Calculated properties

formula & case & method & remark & result \\
\hline
the reactant complex of the gas-phase reaction HfCl4 + Si(OCH3)(OSiH3)3 → Hf(OSi(OSiH3)3)Cl3 + CH3Cl & singlet; second reactant: a molecular model of a methoxy group; surface modeled: silica & PBE0-D3(BJ)//ωB97X-D3(BJ) & not checked against measurements & enthalpy minus the summed enthalpies of the isolated reactants, all at 298 K -89.5 kJ mol⁻¹ \\
(0001)-oriented LaF$_3$ surface & ligand transfer F* + SiCl(CH3)3 → Cl* + SiF(CH3)3, which hands Cl to a top La atom (originally bonded to 9 F), 1.33 nm² supercell & RPBE//r²SCAN+rVV10 & r2SCAN+rVV10 missed its lab check on barriers & E$_a$ from the adsorbed state 1.18 eV; energy of the transition state relative to the isolated reactants 1.51 eV; activation energy of the reverse reaction, measured from the adsorbed products 0.49 eV \\
Ge-doped rutile TiO$_2$ (1 Ge replacing Ti in 8 formula units) & film with 0% biaxial strain in the (110) plane, C2/m symmetry, ideal rutile frame with a ≤ b, single-domain state at constant strain and 0 K & DFT (LDA) & the same calculation in r2SCAN+rVV10 missed its lab check; for one orientation of the dopants; undoped rutile TiO2 comes out much too soft & lowest eigenvalue of ε(0) 124; middle eigenvalue of the static dielectric tensor 129; static dielectric constant ε$_s$ (largest principal component) 151 \\
gas-phase electron-impact dissociative ionization RuH$_2$F$_2$ + e⁻ → RuH$_2$F⁺ (rearranged) + F + 2e⁻ & - & CCSD(T)//ωB97X-D3(BJ) & not checked against measurements & thermochemical threshold at 0 K 13.15 eV \\
F_O in amorphous Ga-Zn oxide (Ga:Zn = 1:1) & on a host O site, original nearest neighbours Ga (1.83 Å), Ga (1.84 Å) and Zn (1.98 Å) & DFT-r2SCAN & a learned potential made the glass; not checked against measurements; one site in one model & ΔE for filling V_O with ½F$_2$ (q = 0 → +1, E$_F$ = E$_{CBM}$, negative if favorable) -4.07 eV; ΔE for filling V_O with ½F$_2$ (q = +2 → +1, E$_F$ = E$_{CBM}$, negative if favorable) -5.41 eV \\
Si at the coincidence interface of Al(111) with Ti-terminated TiN(111) & substituting for Al 3.6 Å from the interface plane, one solute atom per 0.90 nm², matched at 13:12 surface cells, rotated by 16.1°, TiN strained by -1.7% and -1.7% & DFT-r2SCAN & not checked against measurements; an idealized interface, with no sites tried inside the TiN & E$_{seg}$ vs. substitutional solute in bulk Al (E$_{seg}$ < 0: segregation favored) -0.32 eV \\
Si/Ti-terminated Ti5Si3(0001) with adsorbed SiFI3 & - & rev-vdW-DF2 & this method missed its lab check; some starts fell apart, so it may be short-lived & adsorption energy E$_{ads}$ (negative = bound) -1.95 eV; energy of formation from HF(g), SiH$_4$(g), HI(g) and H$_2$(g) -5.12 eV \\
bare Ru(0001) slab & reaction HfCp(OMe)3 → Hf(C5H5)(OMe)2* + OMe* (HfCp(OMe)3 = (cyclopentadienyl)trimethoxohafnium) at a full inhibitor layer of (dimethylamino)trimethylsilane (bound by SiMe3(NMe2) → SiC5H14N* + ½ H2; 1.9 per nm²), at a gas pressure of 10 Pa, in a 1.57 nm² simulation cell & transition-state theory on optB88-vdW//r²SCAN+rVV10 & not checked against measurements; from a constrained structure, not a true saddle; the inhibitors move aside, over an unknown barrier; the product can fall back, so it assumes a further step that takes 1 s; with estimated vibrations & log10 of the net rate per site in s⁻¹ at 150 °C, for this reaction in the absence of competing ones -14.9; log10 of the net rate per site in s⁻¹ at 250 °C, for this reaction in the absence of competing ones -15.8; log10 of the net rate per site in s⁻¹ at 350 °C, for this reaction in the absence of competing ones -16.4 \\
(101) surface of α-cristobalite SiO$_2$ with a single-silanol density of 4.9 nm⁻² & C atom (in C4H13MoN2; bonded to 3 H and N; 2.5 Å above the adsorbate-free surface's top heavy atom; one of 2 alike) of the adsorbed product of the step O-Mo(NMe2)3* → O-MoH(NMe2)2* + MeN=CH2 (earlier: Mo(NMe2)4 binds at O-H and loses NMe2 as HNMe2), coverage = 0.61/nm2 & HSE06 ΔSCF on r²SCAN+rVV10 geometries & its lab check passed, but had no case like this; not fully relaxed in its magnetic state; the product may have lower forms & binding energy E$_b$ of the carbon 1s level with respect to the vacuum level of the surface without adsorbates (calibrated to one measured line) 291.54 eV \\
conversion of H$_2$O$_2$ + V(O)(OH)$_2$(OV(O)(OH)$_2$) to V(O)(OH)$_3$ + V(O)(OH)$_2$(OOH) in water & 1 M in pure H2O, no dissociation, no explicit solvent waters & r²SCAN-D4/SMD//B3LYP-D4 & checked against only a few measurements & Gibbs free energy of reaction at 25 °C -0.6 kJ mol⁻¹ \\
Ti–Ag pair (neutral atoms, isolated) & lowest-energy electronic solution found & scalar-relativistic r²SCAN & - & energy of the HOMO with the atoms 0.25 Å apart -1.88 eV; energy of the HOMO with the atoms 0.3 Å apart -3.69 eV; energy of the HOMO with the atoms 0.35 Å apart -3.44 eV; energy of the HOMO with the atoms 0.4 Å apart -3.19 eV; energy of the HOMO with the atoms 0.45 Å apart -3.00 eV; energy of the HOMO with the atoms 0.5 Å apart -2.68 eV \\
elemental silver & DFT-r2SCAN optimised crystal structure & r²SCAN + spin-orbit coupling + Boltzmann transport with a constant mean free path & the same calculation in r2SCAN missed its lab check & Hall carrier concentration n$_H$ at 295 K (from the magnitude of the mean R$_H$) 8.79 ×10²² cm⁻³; carrier Hall mobility normalised to a mean free path of 1 nm at 295 K 0.834 cm²/(V s) \\